DFT results

With PET-OMat-S+D3(BJ) (machine-learned potential), we obtain for a sheet of VSeTe (+2% uniaxial strain along a shortest lattice vector) an E_strain of 2.109 meV atom⁻¹ and a uniaxial stress as force per unit width (positive for tension) of 0.997 N/m.
With PBEsol, we obtain for wurtzite MgTe (+2% (11-20) biaxial strain) an E_strain of 4.296 meV atom⁻¹ and an average in-plane normal stress (+ tensile, − compressive) of 1.063 GPa.
Calculations on InNbV2 in Ama2, orthorhombic (+1.5% (001) biaxial strain) with PET-OMat-S (machine-learned potential) yield an E_strain of 3.722 meV atom⁻¹ and an average in-plane normal stress (+ tensile, − compressive) of 2.188 GPa.
Calculations on α-Ga2O3 ([11-20] axis strained by +2.4%, remaining dimensions unchanged) with PET-OMAD-S (machine-learned potential) yield an E_strain of 6.286 meV atom⁻¹ and a longitudinal stress in uniaxial tension (+) or compression (−) of 8.405 GPa.
With MACE-MPA-0 (machine-learned potential), we obtain for rutile O2Sn (+3% (001) biaxial strain) an E_strain of 17.37 meV atom⁻¹ and an average in-plane normal stress (+ tensile, − compressive) of 7.053 GPa.
Calculations on MoSSe3W in P3m1, trigonal (-1% (0001) biaxial strain) with GFN1-xTB (tight binding) yield an E_strain of 2.144 meV atom⁻¹ and an average in-plane normal stress (+ tensile, − compressive) of -1.893 GPa.
With PET-OMat-S (machine-learned potential), we obtain for BBe2F2KO3 in R-3c, rhombohedral ([0001] axis strained by +2.4%, remaining dimensions unchanged) an E_strain of 0.661 meV atom⁻¹ and a longitudinal stress in uniaxial tension (+) or compression (−) of 0.722 GPa.
Calculations on MgCdS2 in P3m1 (+3% uniaxial strain along [11-20]) with PBE yield an E_strain of 3.249 meV atom⁻¹ and a longitudinal stress in uniaxial tension (+) or compression (−) of 1.477 GPa.
With SevenNet-l3i5 (machine-learned potential), we obtain for O6RuSnSr2 in C2/m, monoclinic (+3% strain applied along the [001] axis) an E_strain of 6.927 meV atom⁻¹ and a longitudinal stress in uniaxial tension (+) or compression (−) of 5.703 GPa.
With PBEsol, we obtain for monoclinic O4WZn (sheared by +4.5% between the [100] and [010] axes) an E_strain of 2.281 meV atom⁻¹ and a shearing stress of 1.491 GPa.
With PET-OMAD-S (machine-learned potential), we obtain for AlGa2N3 in P3m1, trigonal (+2.4% (10-10) biaxial strain) an E_strain of 14.33 meV atom⁻¹ and an average in-plane normal stress (+ tensile, − compressive) of 8.416 GPa.
Calculations on an ultrathin sheet of HfS2Se2Ti (uniaxial Δa/a_0 = +2.4%, with a the shortest lattice vector) with PBE yield an E_strain of 3.951 meV atom⁻¹ and a uniaxial stress as force per unit width (positive for tension) of 1.524 N/m.